First-principles data

Within rev-vdW-DF2//r²SCAN+rVV10, a full inhibitor layer of hexafluoroacetylacetone (enol) (bound by Hhfac → C5HO2F6* + ½ H2) on bare (100) face of TiN (1.78 nm² cell, 2.8 molecules per nm²) (remark: r2SCAN+rVV10 missed its lab check on layers' densities and losses; its electronic state is in doubt; the full layer is bonded otherwise than a lone molecule) is found to have a mean reaction energy per molecule of -2.29 eV and a reaction energy for re-adsorption of the most weakly bound molecule of -1.45 eV.